Calculations on HI(a) + Cl(a) → HCl(a) + I(a) on Rh(111) with RPBE//rev-vdW-DF2 yield an activation barrier from the separately adsorbed reactants of 0.17 eV.
With optB88-vdW//rev-vdW-DF2, we obtain for cyclo[C(CCH2)CHCH(O)CHCH]* + O* → cyclo[C(CCH)CHCH(O)CHCH]* + OH* on Ru(10-11) (remark: the same calculation in rev-vdW-DF2 missed its lab check) an activation barrier from the separately adsorbed reactants of 1.39 eV.
With RPBE//rev-vdW-DF2, we obtain for the reaction Mo(PhEt)* + O* → Mo* + cyclo[C(CH2CH3)(O)CHCHCHCHCH]* on Mo(321) (PhEt: ethylbenzene) (remark: the saddle is only one stage's, and another may be higher; the barrier may be too low, as DFT didn't follow the whole path; DFT didn't follow the whole path) an activation barrier from the separately adsorbed reactants of 2.39 eV.
With RPBE//rev-vdW-DF2, we obtain for hfac* + H2O* → Hhfac* + OH* on Ir(111) (Hhfac: hexafluoroacetylacetone (enol), hfac: hexafluoroacetylacetonate) (remark: a lower minimum lies just before the saddle; the top lies below the separated reactants or products) an activation barrier from the separately adsorbed reactants of 0.22 eV.